Al4N3P [P3m1], (11-20) surface, 4.9 Å film / optB88-vdW (remark: doubtful: it includes the strain energy of another functional's geometry) / surface energy 1.4 J/m2
IrNi3CuAl5 [P4mm], (110) surface, 4.1 Å film / HISS (remark: doubtful: it includes the strain energy of another functional's geometry) / surface energy 1.9 J/m2
orthorhombic Pd4Pt3Hf [No. 71], (010) surface, 6.0 Å thick layer / rev-vdW-DF2 (remark: doubtful: it includes the strain energy of another functional's geometry) / surface energy 2.2 J/m2
KTiS2 [R3m], (11-20) surface, 5.3 Å film / DFT-LDA (remark: doubtful: it includes the strain energy of another functional's geometry) / surface energy 0.6 J/m2
tetragonal Pt2RuSc3 [No. 123], (110) surface, 7.0 Å thick layer / HSEsol (remark: doubtful: it includes the strain energy of another functional's geometry) / surface energy 1.9 J/m2
tetragonal Zn2Au2Sr [No. 139], (100) surface, 8.4 Å thick layer / r2SCAN meta-GGA / surface energy 0.9 J/m2
Rb2PdCl3I [Amm2], (110) surface, 4.1 Å film / r2SCAN meta-GGA / surface energy 0.1 J/m2
LiInSi2O6 [C2/c], (001) surface, 5.1 Å film / DFT (PBEsol) / surface energy 1.3 J/m2
La2OSe2 [Cmc21], (100) surface, 6.2 Å film / HISS+SOC (remark: doubtful: it includes the strain energy of another functional's geometry) / surface energy 0.9 J/m2
tetragonal AlAu2Ti5 [No. 139], (100) surface, 10.0 Å thick layer / EAM (force field) / surface energy 1.2 J/m2
tetragonal Nb3B2 [No. 127], (101) surface, 8.7 Å thick layer / HISS (remark: doubtful: it includes the strain energy of another functional's geometry) / surface energy 3.8 J/m2
rhombohedral AgPdPt2Mg4 [No. 166], (11-20) surface, 6.7 Å thick layer / r2SCAN meta-GGA / surface energy 1.2 J/m2
orthorhombic Ir6VTi5 [No. 71], (001) surface, 12.1 Å thick layer / vdW-DF-cx (remark: doubtful: it includes the strain energy of another functional's geometry) / surface energy 3.2 J/m2
monoclinic RuSbAs [No. 14], (010) surface, 16.1 Å thick layer / r2SCAN+SOC (remark: doubtful: it includes the strain energy of another functional's geometry) / surface energy 1.3 J/m2
orthorhombic GaCu2CaGe [No. 44], (010) surface, 12.2 Å thick layer / r2SCAN+SOC (remark: doubtful: it includes the strain energy of another functional's geometry) / surface energy 1.2 J/m2
tetragonal Ag5ZrMg4 [No. 123], (101) surface, 12.4 Å thick layer / AM05 (remark: doubtful: it includes the strain energy of another functional's geometry) / surface energy 1.4 J/m2
rhombohedral Ga3ZnCo4 [No. 166], (10-10) surface, 4.6 Å thick layer / HSE06 hybrid DFT (remark: doubtful: it includes the strain energy of another functional's geometry) / surface energy 0.9 J/m2
orthorhombic Zn2Ag5Ba [No. 71], (010) surface, 7.6 Å thick layer / r2SCAN meta-GGA / surface energy 0.8 J/m2
rhombohedral ZnRh4Zr2Sc [No. 166], (11-20) surface, 6.7 Å thick layer / PET-MAD-S 1.6 (machine-learned potential) / surface energy 1.8 J/m2
Ti2CuAl4 [R3m], (11-20) surface, 5.6 Å film / HSE06 hybrid DFT (remark: doubtful: it includes the strain energy of another functional's geometry) / surface energy 1.3 J/m2
tetragonal FeZr2Si2 [No. 127], (100) surface, 6.1 Å thick layer / PET-OMat-S (machine-learned potential) / surface energy 2.1 J/m2
tetragonal WTa2ZrC4 [No. 119], (100) surface, 6.7 Å thick layer / r2SCAN+SOC (remark: doubtful: it includes the strain energy of another functional's geometry) / surface energy 1.5 J/m2
tetragonal SnFe8 [No. 139], (001) surface, 5.3 Å thick layer / HSE06 hybrid DFT (remark: doubtful: it includes the strain energy of another functional's geometry) / surface energy 0.3 J/m2
monoclinic WCs2O2F4 [No. 12], (010) surface, 9.2 Å thick layer / HSE06 hybrid DFT / surface energy 0.2 J/m2
orthorhombic Cu5Au [No. 65], (100) surface, 7.3 Å thick layer / DFT (PBEsol) / surface energy 1.7 J/m2
tetragonal TlFr4Br5 [No. 79], (110) surface, 16.0 Å thick layer / HSE06 hybrid DFT (remark: doubtful: it includes the strain energy of another functional's geometry) / surface energy 0.1 J/m2
tetragonal Ni4CaGe6 [No. 121], (001) surface, 8.7 Å thick layer / MACE-MPA-0 (machine-learned potential) / surface energy 0.8 J/m2
tetragonal GaZn2Au [No. 123], (110) surface, 12.3 Å thick layer / WC (remark: doubtful: it includes the strain energy of another functional's geometry) / surface energy 0.6 J/m2
Ir5Rh4 [Immm], (001) surface, 22.8 Å film / HISS (remark: doubtful: it includes the strain energy of another functional's geometry) / surface energy 3.5 J/m2
tetragonal TaTiSb [No. 139], (100) surface, 6.0 Å thick layer / r2SCAN+SOC / surface energy 1.8 J/m2
monoclinic SnSr2S3 [No. 15], (001) surface, 11.9 Å thick layer / HSE06 hybrid DFT (remark: doubtful: it includes the strain energy of another functional's geometry) / surface energy 0.4 J/m2
hexagonal InZrSc [No. 194], (10-10) surface, 8.6 Å thick layer / r2SCAN meta-GGA / surface energy 1.4 J/m2